Calculated properties

r2SCAN ΔSCF on r2SCAN+rVV10 geometries predicts that a Cl atom (bonded to 3 Ru of the surface) of the adsorbed product of the step SiCl4 → SiCl3* + Cl* on clean (0001) surface of ruthenium (surface coverage 0.99 nm⁻²) (remark: not checked against measurements; the product may have lower forms) has a BE(Cl 2p3/2) + Φ(adsorbate-free surface) − BE(Cl 2p3/2, Cl bonded to Si in SiCl₄ gas) of -2.82 eV, a Cl 2p3/2 BE shift, initial-state part (adsorbate-free surface WF added, reference: Cl bonded to Si in gas-phase SiCl₄) of 0.58 eV and a Cl 2p3/2 BE shift due to final-state effects, referenced to Cl bound to Si in SiCl₄ vapor (WF of the adsorbate-free surface added to the BE) of -3.40 eV. r2SCAN ΔSCF on r2SCAN+rVV10 geometries predicts that a Cl atom (in Cl3Si; bonded to Si; one of 3 alike) of the adsorbed product of the step O-H* + SiCl4 → O-SiCl3* + HCl on surface-hydroxylated anatase TiO₂(001) (4.7 OH_t/nm²) (surface coverage 0.78 nm⁻²) (remark: not checked against measurements; the real surface's full reconstruction is left out; the product may have lower forms) has a Cl 2p3/2 binding energy shift relative to Cl bonded to Si in gas-phase SiCl₄ of -1.14 eV, a Cl 2p3/2 binding-energy shift excluding final-state relaxation, relative to Cl bound to Si in gaseous SiCl₄ of -0.18 eV and a Cl 2p3/2 core-level shift minus its initial-state part, relative to Cl bonded to Si in gas-phase SiCl₄ of -0.96 eV. r2SCAN ΔSCF on r2SCAN+rVV10 geometries gives a Cl atom (in C2H6ClSi; bonded to Si) of reacted SiMe2Cl2 (split into C2H6ClSi (on O) and Cl (on Al)) on clean (0001)-oriented α-Al₂O₃ surface (surface coverage 0.73 nm⁻²) (remark: not checked against measurements; other products may be lower) a core-level Cl 2p3/2 binding-energy shift (relative to Cl bonded to Si in gaseous SiMe2Cl2) of -1.53 eV, an initial-state part of the Cl 2p3/2 shift (relative to Cl bonded to Si in gaseous SiMe2Cl2) of -0.57 eV and a final-state (screening) part of the Cl 2p3/2 shift (relative to Cl bonded to Si in gaseous SiMe2Cl2) of -0.96 eV. HSE06 ΔSCF on r2SCAN+rVV10 geometries predicts that a Cl atom (bonded to Zr; accepting an H bond from O; one of 4 alike) of intact adsorbed ZrCl4 on MgO(111) (hydroxylated, bridging OH: 13.1 nm⁻²) (surface coverage 1.09 nm⁻²) (remark: not checked against measurements) has a Cl 2p3/2 binding energy shift relative to Cl bonded to Zr in gas-phase ZrCl₄ of -5.43 eV. HSE06 ΔSCF on r2SCAN+rVV10 geometries predicts that a Cl atom (bonded to In of the surface) of reacted SiHCl3 (split into Cl2HSi (on P) and Cl (on In)) on bare (110) face of InP (surface coverage 0.68 nm⁻²) (remark: not checked against measurements; other products may be lower) has a Cl 2p3/2 binding energy shift relative to Cl bonded to Si in gas-phase SiHCl₃ of -4.04 eV. r2SCAN ΔSCF on r2SCAN+rVV10 geometries predicts that a Cl atom (bonded to W, and to 2 Mo of the surface) of intact adsorbed WOCl4 on bare Mo(110) (coverage 0.89 per nm²) (remark: not checked against measurements; partly dissociated, with a bond stretched by over 18%; at best metastable, as a reacted form is lower) has a BE(Cl 2p3/2) + Φ(adsorbate-free surface) − BE(Cl 2p3/2, Cl bonded to W in WOCl₄ gas) of -2.29 eV, a Cl 2p3/2 BE shift, initial-state part (adsorbate-free surface WF added, reference: Cl bonded to W in gas-phase WOCl₄) of 0.30 eV and a Cl 2p3/2 BE shift due to final-state effects, referenced to Cl bound to W in WOCl₄ vapor (WF of the adsorbate-free surface added to the BE) of -2.59 eV. r2SCAN ΔSCF on r2SCAN+rVV10 geometries predicts that a Cl atom (bonded to P, and to Rh of the surface) of intact adsorbed PCl3 on clean (111) surface of rhodium (surface coverage 1.01 nm⁻²) (remark: not checked against measurements; at best metastable, as a reacted form is lower) has a BE(Cl 2p3/2) + Φ(adsorbate-free surface) − BE(Cl 2p3/2, Cl bonded to P in PCl₃ gas) of -2.11 eV, a Cl 2p3/2 BE shift, initial-state part (adsorbate-free surface WF added, reference: Cl bonded to P in gas-phase PCl₃) of 0.91 eV and a Cl 2p3/2 BE shift due to final-state effects, referenced to Cl bound to P in PCl₃ vapor (WF of the adsorbate-free surface added to the BE) of -3.02 eV. PBEsol ΔSCF on r2SCAN+rVV10 geometries gives a Cl atom (bonded to Al, and to W of the surface) of intact adsorbed AlMe2Cl on clean (110) surface of tungsten (surface coverage 0.88 nm⁻²) (remark: not checked against measurements; at best metastable, as a reacted form is lower) a core-level Cl 2p3/2 binding-energy shift (relative to Cl bonded to Al in gaseous AlMe2Cl, after adding the adsorbate-free surface's work function) of -1.45 eV.